## Ni at the Σ9 (221)[1-10] symmetric tilt grain boundary in fcc Rh, substituting for Rh, 2.31 solute atoms per nm²
LDA + Landauer transport results
remark: the same calculation in r2SCAN missed its lab check on pure metals' clean boundaries; what a magnetic solute adds depends strongly on the functional; the functionals differ on the solute's moment; may not be converged; its magnetic state is unsure
spin-up resistance-area product: 0.896 fΩ m²
RA of the spin-down channel alone: 0.896 fΩ m²

## RuAl bicrystal (CsCl structure type) with Al atoms replaced by Co at its Σ9 (221)[1-10] symmetric tilt boundary, 3.75 solute atoms per nm²
r2SCAN + Landauer transport results
remark: this method missed its lab check on pure metals' clean boundaries; what a magnetic solute adds depends strongly on the functional; may not be converged
spin-up resistance-area product: 1.99 fΩ m²
RA of the spin-down channel alone: 3.01 fΩ m²

## substitutional Co on the Ni site at the Σ7(321)[-111] symmetric tilt grain boundary in CsCl-type NiAl, 1.09 solute atoms per nm²
r2SCAN + Landauer transport results
remark: this method missed its lab check on pure metals' clean boundaries; what a magnetic solute adds depends strongly on the functional; the functionals differ on the solute's moment; may not be converged
spin-up resistance-area product: 1.48 fΩ m²
RA of the spin-down channel alone: 1.83 fΩ m²

## Mn at the (11-24)[1-100] symmetric tilt grain boundary in hcp Ru, substituting for Ru, 3.1 solute atoms per nm²
PBEsol + Landauer transport results
remark: the same calculation in r2SCAN missed its lab check on pure metals' clean boundaries; what a magnetic solute adds depends strongly on the functional; may not be converged
spin-up resistance-area product: 1.31 fΩ m²
RA of the spin-down channel alone: 1.39 fΩ m²

## Mn-doped Σ3 (111)[1-10] coherent twin grain boundary of fcc Ir, substituting for Ir, 3.12 solute atoms per nm²
LDA + Landauer transport results
remark: the same calculation in r2SCAN missed its lab check on pure metals' clean boundaries; what a magnetic solute adds depends strongly on the functional; may not be converged
spin-up resistance-area product: 0.308 fΩ m²
RA of the spin-down channel alone: 0.615 fΩ m²

## Ti substituting for Al at the Σ11 (113)[1-10] symmetric tilt grain boundary in L12 Al3Sc, 1.81 solute atoms per nm²
PBEsol + Landauer transport results
remark: the same calculation in r2SCAN missed its lab check on pure metals' clean boundaries; the functionals differ widely on the added resistance; what a magnetic solute adds depends strongly on the functional; the functionals differ on the solute's moment; may not be converged
spin-up resistance-area product: 3.31 fΩ m²
RA of the spin-down channel alone: 3.36 fΩ m²